Relaxed structures from a DFT study of these cases:
- a regular As-As bond with added H and F near the interface of Al2O3 on As-terminated In0.5Ga0.5As(001)
- a regular As-As bond near the interface of Al2O3 on As-terminated In0.5Ga0.5As(001)

They can include metastable forms and reference structures, such as a clean host or a free molecule. Learned potentials proposed many of the starting structures, and made any amorphous part.

A periodic cell (Al58As56FGa24H5In24O81), relaxed in r2SCAN:
249
Lattice="11.849 0 0 0 11.7451 0 -0.5169 -0.4714 31.2563" pbc="T T T"
As 0.914 0.703 0.222
As 4.107 4.662 0.191
As 7.949 2.064 0.282
As 8.107 7.71 0.257
As 10.618 4.766 0.381
H 5.214 5.678 0.422
As 0.638 6.441 0.499
As 3.455 9.311 0.633
As 9.595 9.665 0.639
In 5.779 8.675 1.546
In 11.779 2.704 1.564
Ga 2.629 11.419 1.601
In 5.698 2.886 1.684
Ga 8.513 11.705 1.739
Ga 8.985 5.88 1.84
Ga 2.599 5.651 1.894
In 11.672 8.551 1.883
As 4.093 1.242 2.998
As 10.076 1.321 3.101
As 7.369 4.361 3.099
As 4.173 7.125 3.154
As 7.25 10.115 3.193
As 1.409 4.048 3.284
As 1.379 10.07 3.29
As 10.12 7.214 3.499
Ga 8.676 2.761 4.549
Ga 2.798 8.566 4.643
In 5.65 11.6 4.618
Ga 2.837 2.652 4.659
In 5.697 5.654 4.673
Ga 8.638 8.68 4.748
In 11.573 11.548 4.657
In 11.712 5.575 4.753
As 1.417 1.214 6.099
As 7.324 1.285 6.05
As 4.165 4.123 6.139
As 10.028 4.138 6.115
As 1.455 7.105 6.135
As 7.282 7.148 6.135
As 4.124 10.069 6.096
As 10.033 10.097 6.181
Ga 8.682 5.652 7.541
In 5.765 2.686 7.614
In 11.67 2.69 7.57
Ga 2.787 5.614 7.57
In 5.707 8.623 7.603
In 11.663 8.566 7.583
Ga 2.757 11.489 7.572
Ga 8.666 11.574 7.573
As 4.146 1.189 9.033
As 10.065 1.236 9.038
As 1.408 4.173 9.033
As 7.359 4.193 9.037
As 4.131 7.089 9.022
As 10.049 7.08 9.024
As 1.416 10.03 9.048
As 7.329 10.087 9.04
Ga 2.788 2.681 10.455
Ga 8.729 2.722 10.486
In 11.62 5.596 10.518
In 5.742 5.651 10.484
Ga 2.762 8.52 10.491
Ga 8.687 8.576 10.465
In 11.666 11.504 10.501
In 5.747 11.514 10.554
As 1.408 1.267 11.932
As 4.202 4.104 11.908
As 4.183 9.942 11.942
As 10.084 9.992 11.925
As 7.367 1.287 11.961
As 10.078 4.096 12.024
As 1.386 7.059 11.953
As 7.308 7.129 11.957
Ga 8.783 -0.202 13.329
Ga 2.755 5.498 13.306
Ga 2.807 11.475 13.258
Ga 8.637 5.601 13.36
In -0.208 8.522 13.45
In 5.812 2.748 13.499
In 5.746 8.536 13.546
In -0.143 2.652 13.564
As 4.125 1.18 14.748
As 1.379 10.166 14.746
As 4.026 6.938 14.84
As 9.957 7.014 14.84
As 7.419 10.168 14.831
As 1.504 4.165 14.948
As 10.092 1.107 14.955
As 7.34 4.288 15.028
Ga 2.642 8.572 16.069
In 5.774 -0.092 16.283
Ga 8.858 2.794 16.347
In 11.524 5.515 16.321
Ga 8.805 8.693 16.262
Ga 2.728 2.432 16.377
In 5.528 5.574 16.553
In -0.103 11.465 16.582
As 0.648 7.767 17.426
As 4.666 9.477 17.357
As 10.94 3.323 17.493
As 6.58 7.868 17.506
H 8.455 0.295 17.792
As 2.097 0.508 17.813
As 7.385 1.367 17.774
As 4.469 3.441 17.798
As 10.634 9.368 17.876
H 4.322 9.625 18.829
H 1.1 7.575 18.86
Al 2.926 4.051 19.441
F 10.081 5.528 19.488
O 9.651 -0.16 19.755
Al -0.278 3.868 19.793
O 1.345 4.784 19.772
O 6.912 6.002 19.879
Al 6.869 7.994 19.938
Al 1.538 1.127 20.11
O 0.016 2.059 20.134
O 6.886 9.789 20.143
Al 7.476 1.858 20.209
Al 8.63 5.943 20.238
O 4.606 0.465 20.294
Al 10.397 1.163 20.522
O 9.133 2.468 20.522
O 3.798 5.267 20.53
O 8.669 7.705 20.532
Al 8.356 10.77 20.509
O 2.722 2.581 20.65
Al 4.504 2.107 20.668
O 6.119 2.924 20.695
Al 5.708 11.013 20.797
Al 5.455 5.849 20.886
O 7.209 0.296 21.042
Al 2.094 5.941 21.05
O 5.414 7.633 21.073
O 1.176 -0.061 21.326
O 2.618 7.618 21.429
O 11.074 4.002 21.568
O 0.373 6.496 21.638
O 8.677 5.065 21.752
Al 9.815 8.387 21.771
O -0.327 8.993 21.911
O 9.097 10.007 21.924
Al 4.115 8.419 22.047
Al 9.322 3.427 22.05
O 4.741 10.142 22.059
O 10.46 0.837 22.308
O 6.181 5.243 22.441
Al 1.065 7.938 22.432
Al 0.657 10.489 22.418
O 4.408 2.746 22.462
Al 6.157 3.431 22.465
O 1.966 4.837 22.494
Al 0.155 5.068 22.622
O 7.777 2.648 22.664
Al 2.694 3.261 22.691
Al 7.869 6.006 23.041
O 9.274 7.259 23.059
O 1.939 9.474 23.07
Al 9.732 11.012 23.23
O 1.228 2.498 23.306
Al 11.401 1.933 23.356
Al 4.776 11.058 23.636
O 5.868 0.824 23.743
O 10.091 3.093 23.698
O 4.101 7.795 23.74
O 11.401 10.839 23.844
Al 7.44 1.577 24.035
O 8.454 0.128 24.052
O 3.514 0.586 24.142
O 1.231 7.374 24.127
O 6.092 3.215 24.319
O 11.431 5.246 24.327
O 7.076 7.183 24.271
Al 4.614 2.016 24.438
O 6.13 10.104 24.41
O 8.273 4.937 24.471
O 3.22 3.362 24.61
Al 2.575 8.635 24.599
O 9.06 9.539 24.577
Al 8.805 7.825 24.689
Al 5.378 7.247 24.819
Al 9.944 4.378 24.936
O 3.762 10.038 24.882
O -0.037 1.488 25.035
Al 7.715 10.542 24.999
Al 1.53 2.468 25.204
Al 6.652 4.65 25.173
O 5.114 5.54 25.3
Al 0.821 6.127 25.338
Al -0.134 -0.198 25.43
Al 3.006 -0.229 25.7
O 7.868 1.731 25.842
Al 3.59 4.668 25.819
O 1.347 10.798 25.949
O 2.489 5.973 25.952
O 9.563 7.029 25.998
Al 5.317 9.915 26.028
O 0.995 3.774 26.234
O 2.439 1.372 26.297
O 4.925 2.019 26.272
O 5.314 8.156 26.343
O 2.242 8.503 26.355
O 10.309 0.107 26.506
O 9.85 3.514 26.475
Al 9.505 1.729 26.625
O 7.104 10.319 26.632
Al 6.529 2.353 26.824
O 6.785 4.114 26.807
O 0.301 6.756 26.923
O 4.403 11.177 26.908
Al 10.596 7.599 27.271
O 11.14 9.301 27.288
Al 1.132 9.612 27.363
O 3.507 3.905 27.463
Al 2.147 7.037 27.495
Al 3.49 2.085 27.554
Al 1.106 3.71 27.978
Al 10.618 10.876 28.01
Al 5.204 7.669 28.073
Al 9.69 3.753 28.341
O 3.832 6.578 28.276
Al 7.684 10.062 28.294
O 9.362 1.981 28.397
Al 6.748 4.892 28.386
O 6.585 6.626 28.429
O 8.395 8.508 28.396
O 0.464 11.186 28.375
O 6.88 2.058 28.486
O 1.84 2.181 28.631
O 11.358 4.152 28.68
O 1.687 5.344 28.706
O 1.755 8.492 28.683
O 9.044 11.158 28.747
Al 4.741 11.263 28.676
O 8.46 4.963 28.774
O 4.697 9.209 28.801
O 4.439 1.386 28.921
O 10.346 6.803 28.857
Al 3.613 4.936 28.991
O 6.535 11.211 29.047
Al 8.44 6.897 29.106
Al 7.993 0.844 29.246
O 5.415 4.147 29.249
O 2.968 11.078 29.214
Al -0.076 5.777 29.347
Al 1.546 0.504 29.367
Al 3.05 9.311 29.603
Al 5.64 2.402 29.752
H 9.515 9.389 30.468

A periodic cell (Al58As56FGa24H5In24O81, charge -1, net moment 1 μB), relaxed in r2SCAN:
249
Lattice="11.849 0 0 0 11.7451 0 -0.5169 -0.4714 31.2563" pbc="T T T"
As 4.07 4.76 0.13
As 0.986 0.684 0.247
As 8.412 1.836 0.346
As 8.168 7.663 0.269
As 10.656 4.746 0.41
H 5.269 5.661 0.37
As 0.662 6.434 0.503
As 3.561 9.356 0.611
As 9.699 9.585 0.642
In 5.953 2.754 1.295
In 5.875 8.687 1.545
In 11.813 2.678 1.588
Ga 2.757 11.466 1.613
Ga 8.741 11.626 1.784
Ga 2.655 5.712 1.873
Ga 9.037 5.843 1.884
In 11.77 8.544 1.897
As 4.266 1.321 2.92
As 7.402 4.267 3.017
As 10.216 1.291 3.233
As 4.249 7.159 3.171
As 7.353 10.117 3.221
As 1.483 4.075 3.274
As 1.484 10.085 3.297
As 10.19 7.219 3.515
Ga 2.965 2.691 4.606
Ga 8.747 2.774 4.561
In 5.795 5.627 4.614
In 5.729 11.639 4.588
Ga 2.889 8.601 4.675
In 11.726 11.543 4.747
In -0.063 5.585 4.769
Ga 8.716 8.685 4.775
As 1.556 1.269 6.135
As 7.382 1.309 6.084
As 7.34 7.144 6.145
As 4.212 10.127 6.135
As 4.243 4.166 6.15
As 10.076 4.182 6.16
As 1.519 7.139 6.165
As 10.108 10.113 6.227
In -0.102 2.725 7.57
In 5.826 2.726 7.637
Ga 2.859 5.654 7.589
Ga 8.736 5.704 7.602
In -0.117 8.595 7.63
In 5.785 8.643 7.617
Ga 2.858 11.551 7.634
Ga 8.733 11.609 7.6
As 4.218 1.269 9.132
As 10.124 1.294 9.068
As 1.466 4.22 9.068
As 7.385 4.245 9.106
As 4.189 7.136 9.068
As 10.098 7.153 9.109
As 1.478 10.085 9.103
As 7.389 10.128 9.087
Ga 2.83 2.767 10.538
Ga 8.781 2.779 10.523
Ga 2.824 8.572 10.544
In -0.138 11.567 10.54
In -0.166 5.647 10.553
In 5.752 5.691 10.575
Ga 8.744 8.666 10.561
In 5.822 11.56 10.614
As 1.426 1.346 12
As 7.423 1.368 12.036
As 1.422 7.115 12.022
As 7.345 7.186 12.019
As 4.227 10.007 12.006
As 4.162 4.214 12.076
As 10.116 4.173 12.072
As 10.129 10.13 12.05
Ga 2.83 -0.196 13.301
Ga 8.689 5.68 13.424
Ga 8.821 -0.05 13.491
Ga 2.718 5.631 13.527
In -0.15 8.599 13.499
In -0.124 2.754 13.615
In 5.835 2.813 13.555
In 5.778 8.582 13.61
As 4.171 1.214 14.79
As 1.477 10.189 14.812
As 10.009 7.11 14.89
As 7.464 10.219 14.878
As 4.054 7.063 15.006
As 7.348 4.377 15.075
As 10.158 1.327 15.172
As 1.41 4.21 15.187
In 5.699 -0.231 16.324
Ga 2.852 8.8 16.317
Ga 8.828 8.758 16.33
Ga 2.808 2.461 16.418
Ga 8.749 2.942 16.525
In 11.503 5.729 16.541
In -0.082 11.431 16.561
In 5.614 5.695 16.654
As 0.749 7.938 17.546
As 6.662 7.968 17.599
H 8.427 0.304 17.735
As 2.101 0.533 17.801
As 7.33 1.347 17.751
As 4.515 3.488 17.831
As 4.718 9.608 17.868
As 10.655 9.462 17.951
As 9.849 4.543 18.245
H 1.073 7.688 19.003
H 3.88 0.272 19.311
Al 2.842 3.994 19.378
O 1.259 4.697 19.722
O 6.717 5.862 19.743
O 9.489 -0.223 19.779
O -0.121 1.98 19.894
Al -0.31 3.776 19.855
Al 1.433 1.103 20.04
O 4.51 0.464 20.061
Al 8.52 5.861 20.077
Al 6.669 7.851 20.054
Al 7.441 1.743 20.181
F 10.057 7.043 20.201
O 6.869 9.625 20.198
Al 10.326 1.06 20.519
O 9.08 2.348 20.528
O 2.638 2.486 20.497
O 3.68 5.168 20.503
Al 5.572 10.805 20.546
Al 4.439 2.188 20.567
Al 8.255 10.662 20.584
O 6.1 2.815 20.662
Al 5.335 5.751 20.84
O 6.995 0.176 20.936
Al 2.017 5.857 21.036
O 5.172 7.532 21.015
O 1.103 -0.105 21.237
O 7.986 7.369 21.198
O 2.5 7.543 21.369
O 11.09 3.843 21.606
O 8.668 4.941 21.594
O 0.328 6.384 21.644
Al 9.807 8.118 21.66
O -0.347 8.925 21.851
O 9.106 9.813 21.869
O 4.615 10.146 21.938
Al 9.255 3.342 22.032
Al 3.947 8.401 21.993
O 10.485 0.775 22.276
O 4.338 2.717 22.348
O 6.13 5.175 22.35
Al 0.614 10.416 22.339
Al 6.13 3.376 22.424
Al 0.993 7.865 22.395
O 1.928 4.769 22.493
O 7.727 2.544 22.637
Al 0.115 4.984 22.643
Al 7.876 6.13 22.74
Al 2.69 3.244 22.808
O 1.939 9.42 22.98
O 9.492 7.104 23.111
Al 11.35 1.899 23.336
O 1.204 2.446 23.321
Al 9.698 10.747 23.256
Al 4.743 11.023 23.561
O 5.84 0.774 23.739
O 10.02 3.033 23.688
O 4.048 7.77 23.683
O 11.393 10.744 23.811
O 8.429 0.005 23.976
Al 7.434 1.474 24.009
O 3.493 0.572 24.098
O 7.085 7.207 24.12
O 1.178 7.356 24.1
O 6.028 3.188 24.259
O 8.234 4.952 24.326
O 11.407 5.174 24.328
O 6.082 10.036 24.328
Al 4.62 1.967 24.476
O 9.037 9.439 24.537
O 3.229 3.34 24.601
Al 8.827 7.695 24.632
Al 2.54 8.597 24.556
Al 5.395 7.243 24.703
O 3.718 10.016 24.815
Al 9.857 4.377 24.874
Al 7.668 10.435 24.942
O -0.097 1.441 25.018
Al 6.65 4.631 25.062
Al 1.46 2.422 25.213
O 5.118 5.54 25.228
Al 0.781 6.097 25.307
Al -0.172 -0.255 25.385
Al 2.979 -0.255 25.652
O 7.833 1.664 25.814
Al 3.6 4.68 25.788
O 2.453 5.946 25.897
O 1.321 10.785 25.923
O 9.502 6.965 26.026
Al 5.272 9.877 25.964
O 0.946 3.737 26.218
O 2.427 1.351 26.257
O 4.929 2.007 26.281
O 5.295 8.119 26.253
O 2.214 8.49 26.316
O 9.797 3.499 26.411
O 10.268 0.051 26.451
Al 9.494 1.696 26.56
O 7.058 10.259 26.573
O 6.794 4.096 26.723
O 4.38 11.156 26.838
Al 6.536 2.337 26.852
O 0.273 6.75 26.874
Al 10.572 7.569 27.253
O 11.12 9.273 27.253
Al 1.112 9.599 27.342
O 3.454 3.907 27.422
Al 3.448 2.092 27.522
Al 2.108 7.022 27.453
Al 1.074 3.708 27.958
Al 5.187 7.651 27.988
Al 10.584 10.846 27.969
O 3.8 6.581 28.189
Al 7.645 10.053 28.249
O 9.336 1.962 28.32
Al 9.656 3.737 28.266
Al 6.727 4.884 28.307
O 6.569 6.62 28.374
O 8.363 8.503 28.396
O 0.424 11.172 28.354
O 6.852 2.104 28.558
O 1.803 2.168 28.593
Al 4.717 11.271 28.607
O 11.316 4.137 28.654
O 8.434 4.944 28.734
O 1.636 5.355 28.661
O 1.744 8.482 28.655
O 4.69 9.195 28.715
O 9.012 11.135 28.685
O 10.328 6.789 28.846
O 4.4 1.379 28.859
Al 3.579 4.968 28.96
O 6.505 11.23 28.978
O 5.356 4.187 29.148
Al 8.413 6.883 29.082
O 2.945 11.057 29.141
Al 7.994 0.833 29.242
Al 1.525 0.485 29.34
Al -0.115 5.749 29.362
Al 3.06 9.296 29.556
Al 5.51 2.465 29.747
H 9.57 9.374 30.468

A periodic cell (Al58As56FGa24H5In24O81, charge -1, net moment 1 μB), relaxed in r2SCAN:
249
Lattice="11.849 0 0 0 11.7451 0 -0.5169 -0.4714 31.2563" pbc="T T T"
As 0.926 0.682 0.247
As 4.06 4.817 0.187
As 8.139 7.685 0.291
As 8.373 1.906 0.386
As 10.628 4.775 0.429
H 5.253 5.727 0.42
As 0.63 6.467 0.519
As 3.501 9.347 0.625
As 9.652 9.619 0.663
In 5.854 2.805 1.333
In 5.827 8.712 1.545
In 11.789 2.699 1.58
Ga 2.701 11.472 1.604
Ga 8.691 11.672 1.79
Ga 2.615 5.768 1.894
Ga 8.997 5.868 1.891
In 11.723 8.573 1.9
As 4.196 1.34 2.911
As 7.357 4.298 3.01
As 10.178 1.329 3.223
As 4.211 7.2 3.186
As 7.302 10.154 3.207
As 1.446 4.107 3.264
As 1.435 10.112 3.29
As 10.148 7.246 3.513
Ga 8.702 2.81 4.539
In 5.674 -0.07 4.567
Ga 2.916 2.72 4.592
In 5.756 5.656 4.601
Ga 2.84 8.643 4.664
Ga 8.669 8.721 4.748
In 11.679 11.576 4.726
In 11.744 5.611 4.751
As 7.327 1.353 6.046
As 1.502 1.306 6.104
As 4.193 4.204 6.118
As 10.022 4.221 6.13
As 1.464 7.184 6.132
As 7.295 7.184 6.109
As 4.144 10.184 6.107
As 10.053 10.152 6.191
Ga 8.673 -0.095 7.546
In 11.694 2.762 7.521
Ga 2.812 5.705 7.536
In 5.725 8.69 7.545
In 5.778 2.773 7.597
Ga 8.686 5.748 7.563
In 11.677 8.639 7.589
Ga 2.795 11.608 7.61
As 10.066 1.333 9
As 1.41 4.279 8.989
As 4.141 7.193 8.997
As 7.31 10.177 9.006
As 4.154 1.34 9.085
As 7.332 4.295 9.06
As 10.036 7.206 9.06
As 1.407 10.139 9.062
Ga 8.734 2.814 10.449
In 5.756 -0.134 10.533
In 11.622 -0.135 10.497
Ga 2.773 2.861 10.47
In 11.633 5.691 10.475
In 5.703 5.766 10.507
Ga 2.781 8.631 10.461
Ga 8.647 8.717 10.474
As 1.353 1.435 11.888
As 7.367 1.402 11.943
As 1.39 7.164 11.911
As 4.163 10.075 11.925
As 10.061 4.22 11.979
As 4.107 4.318 12.005
As 7.289 7.245 11.966
As 9.98 10.185 11.965
Ga 2.759 -0.094 13.171
Ga 8.64 5.709 13.34
In 11.58 8.609 13.291
In 5.809 2.894 13.414
Ga 8.685 -0.018 13.459
In -0.184 2.816 13.525
Ga 2.689 5.751 13.47
In 5.734 8.683 13.528
As 1.237 10.312 14.519
As 4.163 1.294 14.615
As 10.028 7.101 14.765
As 3.972 7.273 14.944
As 7.358 10.264 14.918
As 7.293 4.418 14.973
As 10.064 1.402 15.071
As 1.369 4.276 15.071
Ga 2.628 9.061 16.035
Ga 2.881 2.613 16.212
Ga 8.887 8.763 16.171
In 5.549 -0.131 16.315
In -0.214 11.462 16.387
Ga 8.643 2.946 16.459
In 5.489 5.754 16.46
In 11.507 5.765 16.486
As 0.716 8.014 17.366
As 7.159 7.552 17.489
As 1.975 0.66 17.618
H 8.379 0.332 17.705
As 4.562 3.589 17.655
H 8.156 6.424 17.699
As 3.589 10.544 17.715
As 7.274 1.375 17.764
As 10.628 9.491 17.829
As 10.017 4.46 18.265
H 1.166 7.842 18.803
Al 3.063 3.942 19.424
O 9.565 -0.264 19.764
O 1.444 4.634 19.755
O 0.015 1.912 19.888
Al -0.12 3.708 19.874
O 6.884 5.82 19.856
Al 1.609 1.008 20.029
Al 8.643 5.675 19.995
Al 6.948 7.803 19.958
O 6.905 9.584 20.082
Al 7.423 1.684 20.227
F 4.27 9.267 20.168
O 4.447 0.274 20.355
O 2.792 2.412 20.421
O 8.786 7.451 20.435
Al 10.395 1.033 20.489
O 9.102 2.308 20.531
Al 8.262 10.65 20.516
O 3.854 5.126 20.575
Al 5.46 10.645 20.655
O 6.041 2.716 20.757
Al 4.453 1.866 20.862
Al 5.504 5.707 20.941
O 7.058 0.117 20.956
Al 2.155 5.812 21.052
O 1.133 -0.148 21.223
O 5.594 7.445 21.207
O 2.645 7.478 21.401
O 11.183 3.799 21.602
O 8.776 4.942 21.637
O 0.384 6.37 21.579
Al 9.837 8.237 21.69
O -0.313 8.885 21.822
Al 4.178 8.417 21.85
O 9.089 9.858 21.889
Al 9.327 3.286 22.036
O 10.522 0.769 22.272
Al 1.104 7.853 22.346
O 4.883 10.07 22.251
Al 0.639 10.401 22.35
O 6.258 5.067 22.445
O 4.333 2.66 22.528
Al 6.153 3.278 22.504
O 1.98 4.764 22.53
Al 0.169 4.992 22.629
O 7.79 2.538 22.689
Al 7.922 5.881 22.949
Al 2.732 3.281 22.987
O 9.288 7.159 23.021
O 1.941 9.42 22.993
Al 9.699 10.829 23.239
Al 11.42 1.86 23.353
O 1.265 2.421 23.39
O 10.103 3.01 23.699
O 4.102 7.753 23.663
Al 4.858 11.014 23.708
O 5.907 0.798 23.814
O 11.391 10.717 23.804
O 1.233 7.324 24.048
O 8.514 0.058 24.09
Al 7.488 1.501 24.094
O 3.565 0.541 24.215
O 7.077 7.063 24.217
O 6.09 3.169 24.35
O 11.434 5.187 24.319
O 8.303 4.853 24.426
Al 2.621 8.587 24.518
O 6.19 10.088 24.517
Al 4.66 1.949 24.559
Al 8.773 7.73 24.639
O 9.053 9.453 24.551
O 3.25 3.319 24.73
Al 5.372 7.213 24.747
Al 9.955 4.302 24.929
O 3.784 9.976 24.913
O -0.066 1.368 25.03
Al 7.771 10.494 25.097
Al 6.666 4.631 25.155
Al 1.475 2.341 25.305
O 5.11 5.507 25.303
Al 0.793 6.157 25.289
Al -0.168 -0.324 25.403
Al 3.026 -0.306 25.732
O 7.866 1.655 25.904
Al 3.609 4.659 25.89
O 2.425 5.887 25.93
O 1.341 10.745 25.935
O 9.517 6.991 25.991
Al 5.346 9.853 26.082
O 0.921 3.635 26.295
O 5.345 8.086 26.309
O 2.216 8.43 26.286
O 2.452 1.289 26.356
O 4.952 2.003 26.365
O 10.292 0.019 26.505
O 9.848 3.457 26.472
Al 9.527 1.663 26.638
O 7.149 10.253 26.717
O 6.816 4.088 26.803
Al 6.56 2.327 26.921
O 0.263 6.747 26.868
O 4.439 11.138 26.93
Al 10.56 7.56 27.259
O 11.133 9.257 27.27
Al 1.129 9.546 27.325
O 3.449 3.877 27.51
Al 2.116 6.985 27.462
Al 3.474 2.057 27.606
Al 1.098 3.673 28.02
Al 5.211 7.615 28.036
Al 10.625 10.821 28.026
O 3.823 6.54 28.199
Al 9.689 3.711 28.339
O 9.377 1.937 28.394
Al 6.749 4.863 28.389
O 6.597 6.598 28.437
Al 7.7 10.026 28.381
O 0.471 11.13 28.379
O 8.426 8.473 28.456
O 6.892 2.077 28.615
O 1.776 8.455 28.643
O 1.835 2.142 28.675
O 11.346 4.108 28.727
O 1.64 5.358 28.686
Al 4.76 11.256 28.697
O 8.461 4.918 28.793
O 10.345 6.756 28.847
O 4.716 9.155 28.77
O 9.069 11.12 28.781
O 4.442 1.357 28.94
Al 3.595 4.953 29.019
Al 8.445 6.854 29.137
O 6.545 11.196 29.104
O 5.38 4.158 29.222
O 2.982 11.042 29.205
Al 8.042 0.823 29.316
Al 1.544 0.452 29.38
Al -0.096 5.741 29.383
Al 3.07 9.274 29.572
Al 5.565 2.433 29.817
H 9.55 9.381 30.494
